Calculated properties

low-density amorphous structure of InGaZnO4 at 5.53 grams per cubic centimetre, O atom (bonded to 1 In, 1 Ga and 1 Zn; 2.78 Å from the defect) at an O vacancy (charge 0; the missing O was bonded to 1 In, 2 Ga and 1 Zn; nearest metals Ga at 1.7 Å, Zn at 1.8 Å, In at 2.4 Å, Ga at 2.5 Å and Ga at 3.4 Å) | LAK on r2SCAN geometries (remark: such values missed their lab check; a learned potential made the glass) | oxygen-17 quadrupolar coupling C_Q: 4.33 MHz